DFT results

InGaZnO4 in the amorphous phase, Ga atom (bonded to 4 O; 2.65 Å from the defect) at an O vacancy (charge +2; the missing O was bonded to 2 Ga and 1 Zn; nearest metals Zn at 1.9 Å, Ga at 2.1 Å, Ga at 2.7 Å, In at 3.6 Å and Ga at 3.8 Å) | HSE06 on r2SCAN geometries (remark: such values missed their lab check; a learned potential made the glass; includes a lasting rearrangement of the glass) | ⁷¹Ga quadrupole coupling C_Q (eQV_zz/h) 26.0 MHz
amorphous In-Ga-Zn oxide (In:Ga:Zn = 1:3:2), Ga atom (bonded to 4 O; 2.59 Å from the defect) at interstitial H (charge -1; as a hydroxyl; nearest metals Zn at 2.6 Å, Ga at 2.6 Å, Ga at 2.7 Å, In at 3.3 Å and In at 3.3 Å) | LAK on r2SCAN geometries (remark: such values missed their lab check; a learned potential made the glass; metals trap two of the electrons, and in HSE06 such forms are almost never as stable as charge +1) | ⁷¹Ga quadrupole coupling C_Q (eQV_zz/h) 11.1 MHz
a-InGaZnO (In:Ga:Zn = 1:3:6), Ga atom (bonded to 4 O; 2.86 Å from the defect) at an O vacancy (charge +2; the missing O was bonded to 1 In, 2 Ga and 1 Zn; nearest metals Zn at 2.3 Å, In at 2.6 Å, Ga at 2.8 Å, Ga at 2.9 Å and Ga at 3.1 Å) | HSE06 on r2SCAN geometries (remark: such values missed their lab check; a learned potential made the glass) | ⁷¹Ga quadrupole coupling C_Q (eQV_zz/h) -20.9 MHz
a-InGaZnO (In:Ga:Zn = 2:1:1), Ga atom (neighbours O at 1.82, 1.88 and 1.88 Å; H at 1.64 Å; nearest metal Zn at 3.06 Å; 1.64 Å from the defect) at an O vacancy holding one H (charge +1; as H on metal; the missing O was bonded to 1 In, 1 Ga and 1 Zn; nearest metals Ga at 1.7 Å, Zn at 2.1 Å, In at 2.1 Å, In at 3.6 Å and In at 3.8 Å) | r2SCAN (remark: such values missed their lab check; a learned potential made the glass) | ⁷¹Ga quadrupole coupling C_Q (eQV_zz/h) -12.3 MHz | EFG tensor asymmetry 0.43
a-In-Ga-O (cation ratio In:Ga = 1:1), Ga atom (neighbours O at 1.81, 1.85 and 1.91 Å; H at 1.60 Å; nearest metal Ga at 2.89 Å; 1.6 Å from the defect) at an O vacancy holding one H (charge +1; as H on metal; the missing O was bonded to 1 In and 2 Ga; nearest metals Ga at 1.8 Å, In at 2.0 Å, Ga at 2.7 Å, Ga at 3.0 Å and In at 3.2 Å) | LAK on r2SCAN geometries (remark: such values missed their lab check; a learned potential made the glass) | ⁷¹Ga quadrupole coupling C_Q (eQV_zz/h) -17.1 MHz | EFG tensor asymmetry 0.50
a-InGaZnO (In:Ga:Zn = 3:1:1), Ga atom (neighbours O at 1.87, 1.90, 1.92 and 2.02 Å; H at 1.67 Å; nearest metal Zn at 2.92 Å; 1.68 Å from the defect) at an O vacancy holding one H (charge +1; as H on metal; the missing O was bonded to 3 In and 1 Ga; nearest metals Ga at 1.7 Å, In at 2.3 Å, In at 2.6 Å, In at 2.7 Å and In at 3.3 Å) | r2SCAN (remark: such values missed their lab check; a learned potential made the glass) | ⁷¹Ga quadrupole coupling C_Q (eQV_zz/h) 6.7 MHz | EFG tensor asymmetry 0.51
a-InGaZnO (In:Ga:Zn = 4:2:3), Ga atom (bonded to 4 O; 3.59 Å from the defect) at interstitial H (charge +1; as a hydroxyl; nearest metals Zn at 2.4 Å, In at 2.4 Å, In at 2.7 Å, In at 2.8 Å and In at 3.0 Å) | HSE06 on r2SCAN geometries (remark: such values missed their lab check; a learned potential made the glass) | ⁷¹Ga quadrupole coupling C_Q (eQV_zz/h) -9.9 MHz
a-In-Ga-O (cation ratio In:Ga = 1:5), Ga atom (neighbours O at 1.93, 1.97, 1.98 and 2.00 Å; H at 1.62 Å; nearest metal Ga at 2.99 Å; 1.62 Å from the defect) at an O vacancy holding one H (charge -1; as H on metal; the missing O was bonded to 3 Ga; nearest metals Ga at 1.6 Å, In at 1.8 Å, Ga at 2.1 Å, Ga at 3.1 Å and Ga at 3.4 Å) | r2SCAN (remark: such values missed their lab check; a learned potential made the glass; metals trap two of the electrons, and in HSE06 such forms are almost never as stable as charge +1) | ⁷¹Ga quadrupole coupling C_Q (eQV_zz/h) -8.5 MHz | EFG tensor asymmetry 0.37
a-InGaZnO (In:Ga:Zn = 2:2:1), Ga atom (bonded to 5 O; 3.25 Å from the defect) at interstitial H (charge -1; as H on metal; nearest metals Ga at 1.6 Å, In at 1.9 Å, Ga at 2.7 Å, Zn at 3.1 Å and Ga at 3.2 Å) | r2SCAN (remark: such values missed their lab check; a learned potential made the glass; usually not the lowest form at this charge) | ⁷¹Ga quadrupole coupling C_Q (eQV_zz/h) -10.3 MHz | EFG tensor asymmetry 0.17
amorphous In-Ga-Zn oxide (In:Ga:Zn = 1:4:1), Ga atom (bonded to 6 O at 1.91 to 2.33 Å), defect-free, quenched sample 1 | r2SCAN (remark: such values missed their lab check; a learned potential made the glass) | ⁷¹Ga quadrupole coupling C_Q (eQV_zz/h) -13.5 MHz | EFG tensor asymmetry 0.85
amorphous In-Ga-Zn oxide (In:Ga:Zn = 1:1:2), Ga atom (bonded to 4 O; 2.88 Å from the defect) at interstitial H (charge -1; as H on metal; nearest metals Zn at 1.7 Å, In at 1.9 Å, Ga at 2.9 Å, Zn at 3.4 Å and Zn at 3.5 Å) | r2SCAN (remark: such values missed their lab check; a learned potential made the glass; usually not the lowest form at this charge) | ⁷¹Ga quadrupole coupling C_Q (eQV_zz/h) -21.3 MHz | EFG tensor asymmetry 0.46
Ga2O3 in the amorphous phase, Ga atom (bonded to 5 O at 1.86 to 1.99 Å), no defects, quench #3 | r2SCAN with semicore states (remark: such values missed their lab check; a learned potential made the glass; the sign means little, as η is near 1) | ⁷¹Ga quadrupole coupling C_Q (eQV_zz/h) 11.4 MHz
a-InGaZnO (In:Ga:Zn = 4:1:1), Ga atom (bonded to 4 O; 3.91 Å from the defect) at an O vacancy holding one H (charge -1; as H on metal; the missing O was bonded to 3 In and 1 Ga; nearest metals In at 1.6 Å, In at 1.7 Å, In at 2.5 Å, In at 3.3 Å and In at 3.4 Å) | r2SCAN (remark: such values missed their lab check; a learned potential made the glass; it may ionize in a larger cell; metals trap two of the electrons, and in HSE06 such forms are almost never as stable as charge +1) | ⁷¹Ga quadrupole coupling C_Q (eQV_zz/h) -12.2 MHz | EFG tensor asymmetry 0.75
a-InGaZnO (In:Ga:Zn = 1:1:4), Ga atom (bonded to 4 O; 3.86 Å from the defect) at an O vacancy holding one H (charge -1; as H on metal; the missing O was bonded to 1 In and 3 Zn; nearest metals Zn at 1.6 Å, Zn at 1.8 Å, In at 2.0 Å, Zn at 2.1 Å and Zn at 3.5 Å) | r2SCAN (remark: such values missed their lab check; a learned potential made the glass; it may ionize in a larger cell; metals trap two of the electrons, and in HSE06 such forms are almost never as stable as charge +1) | ⁷¹Ga quadrupole coupling C_Q (eQV_zz/h) -15.4 MHz | EFG tensor asymmetry 0.76
a-Ga-Zn-O (cation ratio Ga:Zn = 1:2), Ga atom (bonded to 4 O; to 5 O without the defect; 3.41 Å from the defect) at interstitial H (charge -1; as H on metal; nearest metals Zn at 1.6 Å, Zn at 1.8 Å, Ga at 2.8 Å, Ga at 2.9 Å and Ga at 3.1 Å) | HSE06 on r2SCAN geometries (remark: such values missed their lab check; a learned potential made the glass; usually not the lowest form at this charge) | ⁷¹Ga quadrupole coupling C_Q (eQV_zz/h) -13.1 MHz
amorphous In-Ga-Zn oxide (In:Ga:Zn = 2:1:2), Ga atom (bonded to 4 O at 1.83 to 1.87 Å), defect-free, quenched sample 3 | HSE06 on r2SCAN geometries (remark: such values missed their lab check; a learned potential made the glass; the sign means little, as η is near 1) | ⁷¹Ga quadrupole coupling C_Q (eQV_zz/h) -9.4 MHz
a-InGaZnO (In:Ga:Zn = 1:2:1), Ga atom (bonded to 4 O; 3.72 Å from the defect) at an O vacancy holding one H (charge +1; as H on metal; the missing O was bonded to 1 In, 1 Ga and 1 Zn; nearest metals Ga at 1.7 Å, Zn at 1.9 Å, In at 2.9 Å, Zn at 3.5 Å and Ga at 3.5 Å) | HSE06 on r2SCAN geometries (remark: such values missed their lab check; a learned potential made the glass; includes a lasting rearrangement of the glass) | ⁷¹Ga quadrupole coupling C_Q (eQV_zz/h) -14.3 MHz
a-Ga-Zn-O (cation ratio Ga:Zn = 1:5), Ga atom (with a share of the trapped electrons; neighbours O at 1.82, 1.88 and 1.89 Å; nearest metal Ga at 2.59 Å; 1.58 Å from the defect) at an O vacancy (charge 0; the missing O was bonded to 2 Ga and 1 Zn; nearest metals Ga at 1.4 Å, Ga at 1.6 Å, Zn at 1.7 Å, Zn at 3.3 Å and Zn at 3.4 Å) | HSE06 on r2SCAN geometries (remark: such values missed their lab check; a learned potential made the glass; the sign means little, as η is near 1) | ⁷¹Ga quadrupole coupling C_Q (eQV_zz/h) -9.4 MHz | EFG tensor asymmetry 0.93
a-InGaZnO (In:Ga:Zn = 10:1:1), Ga atom (bonded to 4 O; 3.25 Å from the defect) at interstitial H (charge +1; as a hydroxyl; nearest metals In at 2.5 Å, In at 2.6 Å, Zn at 2.8 Å, In at 3.1 Å and Ga at 3.3 Å) | r2SCAN (remark: such values missed their lab check; a learned potential made the glass) | ⁷¹Ga quadrupole coupling C_Q (eQV_zz/h) 15.0 MHz | EFG tensor asymmetry 0.81